DFT results

r2SCAN run on Cu2ZrSi (space group #63) finished: colour CIELAB (L*) = 77, colour CIELAB (a*) = 0.00, colour CIELAB (b*) = 3, colour CIELAB (C*) = 3
r²SCAN+U run on Sr2MnMoO6 (space group #15) finished: formation energy = -2.6 eV per atom
r2SCAN run on BaPt3Ge2 (space group C2/m) finished: interband ε2 (3 eV) = 9.8, interband ε2 (5 eV) = 6.5
r²SCAN shifted to the HSE06 gap run on AgPtAuF6 (space group #163) finished: calculated onset above band gap = 0.39 eV, onset of direct absorption at 10 per μm = 3.17 eV, direct absorption at 589 nm = 0.00 per μm, efficiency of an ideal solar cell 0.5 μm thick by direct absorption = 3.6 %
r2SCAN run on Pd2In (space group #12) finished: volume = 16 Å³ per atom
r²SCAN+rVV10 run on C14H18N4O4 (space group #14) finished: electron effective mass = 9.60 electron masses
r²SCAN+rVV10 shifted to the HSE06 gap run on Ac2GeAt2 (space group #166) finished: refractive index at 589 nm (across c) = 2.19, refractive index at 589 nm (along c) = 3.05
r2SCAN run on Y3Pd2Al4 (space group #12) finished: elastic constant (C46) = -4.4 GPa